First-principles data

Task: estimate the PBEsol at r²SCAN's lattice result for a Ga vacancy paired with S replacing As in gallium arsenide GaAs (defect charge 0, point group C3v) (remark: the ground state's spin is unsure; another spin is lower in r2SCAN).
Answer: average S–Ga bond length (3 bonds of the defect S, 64-site supercell, single k-point) 2.377 Å

Q: What does DD-r²SCAN + one-dimensional multiphonon theory with HSE06 coupling give for interstitial H in zinc-blende ZnSe (F-43m) (net spin 1 μB at charge 0 and 0 μB at charge -1) (remark: one charge is never the lowest (negative U); one vibration describes it poorly; such values missed their lab check badly, and real capture can be far faster)?
A: The electron capture cross section by direct multiphonon emission at 300 K for the defect in charge state 0 is 5.2e-15 cm².

Q: What does r²SCAN+rVV10 give for a loss peak (mostly the O-H stretch of hydrogen-bonded OH bonded to Si) in the infrared difference spectrum (after less before, reacting groups only, field normal to the surface, 20 cm-1 line width) of the step Hf-O-H* + SiMe3(NMe2) → Hf-O-SiMe3* + HNMe2 (earlier: HfCl4 binds at O-H and loses Cl as HCl, then H2O replaces the grafted group's Cl with OH, releasing HCl (three times)) on α-cristobalite SiO2(101) with 4.9 single silanols per nm² (1.6 nm² cell) (remark: not checked against measurements; the product may have lower forms)?
A: The infrared (IR) absorption intensity lost per simulation cell, as for one line of the same height is 190 km/mol.

Task: estimate the r²SCAN result for interstitial Ru in 4H-SiC (P63mc) (net spin 0 μB at charge +2 and 1 μB at charge +1).
Answer: ΔQ (+2/+1) 0.91 amu^½ Å and max. atomic displacement, +2/+1 0.08 Å